DFT results

formula  system  method  remark  result
clean m-HfO2(-111)  surface Hf atom (bonded to 6 O, and to O of the adsorbate; 1.3 Å below the adsorbate-free surface's top heavy atom; one of 2 alike) beside intact adsorbed HCOOH, coverage = 0.76/nm2  PBEsol ΔSCF on r2SCAN+rVV10 geometries  its lab check passed, but had no case like this; its calibration, in a metal, may not carry over; at best metastable, as a reacted form is lower; less sure for a transition metal in a compound  Hf 4f7/2 binding energy (referenced to the vacuum level of the adsorbate-free surface, calibrated to one measured line) 21.28 eV
dehydrated amorphous SiO2 surface exposing strained silicon atoms and bearing 1.4 free OH groups per square nanometer  Hf atom (bonded to 4 N, and to O of the surface) of intact adsorbed Hf(NEtMe)4, coverage = 0.69/nm2  HSE06 ΔSCF on r2SCAN+rVV10 geometries  its lab check passed, but had no case like this; one small patch, and a learned potential made the glass; the surface is metastable, as it has a lower form; its calibration, in a metal, may not carry over; at best metastable, as a reacted form is lower; less sure for a transition metal in a compound  Hf 4f7/2 binding energy (referenced to the vacuum level of the adsorbate-free surface, calibrated to one measured line) 21.62 eV
clean Mo(110)  Hf atom (bonded to 4 Cl, and to 4 Mo of the surface) of intact adsorbed HfCl4, coverage = 0.89/nm2  r2SCAN ΔSCF on r2SCAN+rVV10 geometries  its lab check passed, but had no case like this; its calibration, in a metal, may not carry over; less sure for a transition metal in a compound  hafnium 4f7/2 electron binding energy below the Fermi level after calibration against a single experimental peak 15.20 eV